1. the gas-phase dissociative ionization e⁻ + AlF(NH2)2 → Al(NH2)2⁺ + F + 2 e⁻: r2SCAN-D4//ωB97X-D3(BJ) (remark: not checked against measurements) thermochemical threshold E_th(0 K) 13.50 eV
2. gas-phase dissociative electron attachment e⁻ + Ru(Me-amd)2(CO) → Ru(Me-amd)(CO)⁻ + Me-amd, Me-amd: N,N'-dimethylacetamidinato: PBE0-D3(BJ)//ωB97X-D3(BJ) (remark: not checked against measurements) thermochemical threshold E_th(0 K) 2.57 eV
3. gas-phase dissociative ionization e⁻ + Hf(tBu)(OMe)3 → Hf(tBu)(OMe)2⁺ + OCH3 + 2 e⁻: PBE0-D3(BJ)//ωB97X-D3(BJ) (remark: not checked against measurements) thermochemical threshold E_th(0 K) 10.60 eV
4. the gas-phase dissociative ionization e⁻ + GeHF → GeF + H⁺ + 2 e⁻: r2SCAN-D4//ωB97X-D3(BJ) (remark: not checked against measurements) thermochemical threshold E_th(0 K) 16.36 eV
5. gas-phase ion-pair formation e⁻ + BMe2(NEtMe) → BMe2⁻ + NEtMe⁺ (rearranged) + e⁻: CCSD(T)//ωB97X-D3(BJ) (remark: not checked against measurements) thermochemical threshold E_th(0 K) 10.37 eV
6. reaction CF2I2(g) + e⁻ → CF2I⁻(g) + I(g): ωB97M-V//ωB97X-D3(BJ) (remark: not checked against measurements) thermochemical threshold E_th(0 K) -0.58 eV
7. dissociative electron ionization of gaseous InOCl to a weakly bound InO⁺ complex plus Cl and 2e⁻: CCSD(T)//ωB97X-D3(BJ) (remark: not checked against measurements; a large triples correction) thermochemical threshold E_th(0 K) 12.14 eV
8. reaction IrO2(OH)2(g) + e⁻ → IrO(OH)2⁻(g) + O(g): r2SCAN-D4//ωB97X-D3(BJ) (remark: not checked against measurements; a ground state's spin is unsure) thermochemical threshold E_th(0 K) 2.17 eV
9. gas-phase ion-pair dissociation e⁻ + SeO2Cl2 → SeOCl2⁺ + O⁻ + e⁻: ωB97M-V//ωB97X-D3(BJ) (remark: not checked against measurements; unsure, as CCSD(T) disagrees) thermochemical threshold E_th(0 K) 11.39 eV
10. NCO⁻ formation from gaseous Si(NCO)4 by electron-induced ion-pair dissociation, leaving Si(NCO)3⁺: PBE0-D3(BJ)//ωB97X-D3(BJ) (remark: not checked against measurements) thermochemical threshold E_th(0 K) 9.12 eV
11. gas-phase dissociative electron attachment e⁻ + AlMe2(StBu) → AlMe(StBu)⁻ + CH3: ωB97M-V//ωB97X-D3(BJ) (remark: not checked against measurements) thermochemical threshold E_th(0 K) 2.10 eV
12. OH⁻ formation from gaseous H3PO4 by electron-induced ion-pair dissociation, leaving PO(OH)2⁺, parent molecule: phosphoric acid: r2SCAN-D4//ωB97X-D3(BJ) (remark: not checked against measurements) thermochemical threshold E_th(0 K) 11.45 eV
13. reaction SnF(OH)3(g) + e⁻ → Sn(OH)3(g) + F⁻(g): ωB97M-V//ωB97X-D3(BJ) (remark: not checked against measurements) thermochemical threshold E_th(0 K) 1.46 eV
14. the gas-phase dissociative electron attachment e⁻ + InMe3(NH3) → InMe2(NH3) + CH3⁻: r2SCAN-D4//ωB97X-D3(BJ) (remark: not checked against measurements) thermochemical threshold E_th(0 K) 2.67 eV
15. the gas-phase ion-pair formation e⁻ + SiHBrI2 → SiBrI2⁺ + H⁻ + e⁻: r2SCAN-D4//ωB97X-D3(BJ) (remark: not checked against measurements) thermochemical threshold E_th(0 K) 10.12 eV
16. the gas-phase dissociative ionization e⁻ + MoHF5 → MoHF4⁺ (rearranged) + F + 2 e⁻: PBE0-D3(BJ)//ωB97X-D3(BJ) (remark: not checked against measurements; lacks the spin-orbit correction) thermochemical threshold E_th(0 K) 12.65 eV